DFT results

Compound	Case	Theory	Remark	Result
Cl on O's site in amorphous In-Ga-Zn oxide (In:Ga:Zn = 1:4:1)	-	HSE06 (relaxed in HSE06)	a learned potential made the glass; not checked against measurements; a lower hop is often missed; one hop doesn't show how mobile it is	standard deviation over sites of the lowest single-hop barrier (charge +1, Cl moves to another place) 0.35 eV
reaction Ni(tmeda)Cl2* → Ni(CH3N(CH2)CH2CH2N(CH3)CH3)Cl2* + H* on Al-terminated Ni2Al3(10-11)	tmeda: tetramethylethylenediamine	rev-vdW-DF2	this method puts whole depositions too far uphill	reaction energy (each species adsorbed separately) -0.25 eV